Within PBEsol on r2SCAN geometries, dissolved Mo in RuSi [Pm-3m] (rich limits set by the pure elements or spontaneous vacancies, ignoring other compounds) (remark: the same calculation in r2SCAN missed its lab check; may not be converged with the cell's size; this route is in doubt) is found to have an equilibrium activation energy of diffusion by Ru vacancies, from its most stable site (Ru-rich) of 5.23 eV and an equilibrium activation energy of diffusion by Ru vacancies, from its most stable site (Si-rich) of 4.31 eV.